Calculated properties

Within LDA, Hf substituting for Nb in Ba4Nb2O9 [P63/m] (1 in 4) is found to have a calculated largest E_g near the Fermi energy of 3.615 eV and a calculated electronic gap between occupied and empty levels of 0.000 eV.
Within PBE, a neutral Rb vacancy in RbLaS2 [R-3m] (under -2% of biaxial strain in the (0001) plane, 28-atom cell) is found to have a mean outward NN displacement Δr around the defect of 0.056 Å and a greatest distance moved by any host atom of 0.101 Å.
Within PBEsol, YSc2InGa2N6 [Cm, no. 8] is found to have a mean atomic volume of 11.4 A^3/atom.
Zr2SnGeO8 [Immm, no. 71] was studied in LDA, where its density equals 6.006 g/cm3, its mean distance to the closest neighbouring atom equals 1.962 Å, its a-axis length equals 6.244 Å, its unit cell dimension b equals 6.637 Å, its lattice parameter c equals 6.695 Å and its mean nearest-neighbour (NN) distance of tin for a coordination number of 6 equals 2.065 Å.
CdHg4Se4Te [Imm2, no. 44] was studied in PBE, where its a-axis length equals 4.483 Å, its unit cell dimension b equals 4.485 Å and its lattice parameter c equals 31.53 Å.
The (1 1 0) facet of Ti2AgIn [P4mm, no. 99] (9.3 Å film) was studied in optB88-vdW, where its calculated E_g equals 0.00 eV.
ZrPbH3 [Cmcm] was studied in LDA, where its calculated E_g equals 0.00 eV.
Within rVV10, a neutral W antisite on the Mo site (site 2 of 3) in WMo3S4Te4 [P3m1, no. 156] (36-atom cell) is found to have a mean outward NN displacement Δr around the defect of -0.010 Å and a greatest distance moved by any host atom of 0.014 Å.